formula & symmetry & lab value & theory & result \\
\hline
sodium indium chloride Na$_{5}$InCl$_{8}$ & Cmmm & - & r2SCAN meta-GGA & ρ 2.42 g/cc; energy relative to the most stable decomposition products 1 meV per atom; cohesive energy 3.20 eV atom⁻¹ \\
cobalt gallium boride Co$_{21}$Ga$_{2}$B$_{6}$ & Fm$\bar{3}$m & - & r2SCAN meta-GGA & ρ 8.53 g/cc; energy relative to the most stable decomposition products 33 meV per atom; cohesive energy 5.01 eV atom⁻¹; DOS at the Fermi level 0.89 per eV per atom \\
mullite-type Al$_{5}$O$_{9}$B & - & density = 2.92 g/cm³ (ceramic, 99% dense) & r2SCAN meta-GGA & ρ 2.94 g/cc; energy relative to the most stable decomposition products -2 meV per atom; cohesive energy 6.51 eV atom⁻¹ \\
Ti-Ta-Co compound Ti$_{5}$TaCo$_{4}$ & P4/mmm & - & r2SCAN meta-GGA & ρ 7.68 g/cc; energy relative to the most stable decomposition products 17 meV per atom; cohesive energy 5.34 eV atom⁻¹; DOS at the Fermi level 0.68 per eV per atom \\
Ag-Al compound Ag$_{2}$Al$_{5}$ & R$\bar{3}$m & - & r2SCAN meta-GGA & ρ 5.10 g/cc; energy relative to the most stable decomposition products 13 meV per atom; cohesive energy 3.40 eV atom⁻¹; DOS at the Fermi level 0.35 per eV per atom \\
rubidium chromium vanadium oxide RbCrV$_{2}$O$_{7}$ & P2/c & - & r2SCAN meta-GGA & ρ 4.24 g/cc; energy relative to the most stable decomposition products 4 meV per atom; cohesive energy 5.56 eV atom⁻¹ \\
yttrium nickel carbide Y$_{4}$Ni$_{3}$C$_{5}$ & C2/m & - & r2SCAN meta-GGA & ρ 5.61 g/cc; energy relative to the most stable decomposition products 49 meV per atom; cohesive energy 6.12 eV atom⁻¹; DOS at the Fermi level 0.44 per eV per atom \\
magnesium oxide (MgO) & - & density = 3.56 g/cm³ (periclase, listed as specific gravity), cohesive energy = 1013 kJ/mol, or 5.25 eV per atom (sum over several changes of state) & r²SCAN+rVV10 & ρ 3.62 g/cc; energy relative to the most stable decomposition products -1578 meV per atom; cohesive energy 5.36 eV atom⁻¹ \\